Calculated properties

compound; symmetry; case; theory; result
Sr2Au3Al4Sb; P-4m2, No. 115; In-for-Au substitution (4-fold site), 1 in 12; r2SCAN; density of states within about 0.4 eV of the Fermi energy 0.377 states/eV per atom
In2NSb; Pmc21; -; N12; density of states within about 0.4 eV of the Fermi energy 0.270 states/eV per atom
AgCu7; Cmmm, No. 65; -; TASK; density of states within about 0.4 eV of the Fermi energy 0.260 states/eV per atom
corundum-type titanium(III) oxide; -; Fe-for-Ti substitution, 1 in 16; r²SCAN+rVV10; "density of states within about 0.4 eV of the Fermi energy 0.487 states/eV per atom; spin polarization ratio near the Fermi energy -12.57 %; total magnetization of the cell 3.772 μB; largest local magnetic moment (spin contribution) 3.469 μB"
Mo3VS5Se3; P3m1, No. 156; neutral native Se interstitial, 36-atom cell; HSE06+D3(BJ); "density of states within about 0.4 eV of the Fermi energy 0.063 states/eV per atom; spin polarization ratio near the Fermi energy 15.57 %; total magnetization of the cell 3.116 μB; largest local magnetic moment (spin contribution) 1.168 μB"
CaHf2Ni9; R-3m, No. 166; neutral vacancy on the Hf sublattice, 36-atom cell; HSE06; "density of states within about 0.4 eV of the Fermi energy 0.369 states/eV per atom; spin polarization ratio near the Fermi energy -16.52 %; total magnetization of the cell 9.387 μB; largest local magnetic moment (spin contribution) 0.879 μB"
Ti4Mo3Al9; P4/mmm; neutral Mo vacancy (site 2 of 2), 32-atom cell; MS-PBEl; density of states within about 0.4 eV of the Fermi energy 0.631 states/eV per atom
La2Pt4Al3Si; P-4m2, No. 115; neutral La-on-Al antisite (5-fold site), 30-atom cell; HSE06; density of states within about 0.4 eV of the Fermi energy 0.435 states/eV per atom
Ca3Zn4; C2/m, No. 12; Li-for-Zn substitution (8-fold site), 1 in 20; r2SCAN; density of states within about 0.4 eV of the Fermi energy 0.648 states/eV per atom
Cu3AsS4; P-43m, No. 215; Pb-for-Cu substitution, 1 in 12; BEEF-vdW; density of states within about 0.4 eV of the Fermi energy 0.433 states/eV per atom
Ca5Al4; C2/m, No. 12; neutral vacancy on the Ca sublattice (7-fold site), 36-atom cell; PBEsol; density of states within about 0.4 eV of the Fermi energy 0.778 states/eV per atom
Ca2Ag3AlSn4; P-4m2, No. 115; neutral native Ag interstitial, 30-atom cell; OFR2; density of states within about 0.4 eV of the Fermi energy 0.223 states/eV per atom